Q: What does r2SCAN give for missing O atom with F added, near the boundary of amorphous SiO2 on amorphous InGaZnO4 (model 2) (within non-crystalline SiO2, 0.5 Å from interface no. 2) (remark: one site in one model; includes a wider rearrangement of the stack; not checked against measurements)?
A: The binding energy (positive if bound) relative to a free F atom (charge +1 before and after) is 6.92 eV, the binding energy (positive if bound) relative to a free F atom (Fermi level at the VBM of amorphous InGaZnO4) is 4.68 eV, the binding energy (positive if bound) relative to a free F atom (Fermi level at mid-gap of amorphous InGaZnO4) is 5.44 eV and the binding energy (positive if bound) relative to a free F atom (Fermi level at the CBM of amorphous InGaZnO4) is 6.19 eV.